{"compound": "ordered In0.5Ga0.5Se", "system": "sheet", "method": "revTPSS", "remark": "doubtful", "ionization potential [eV]": 6.13}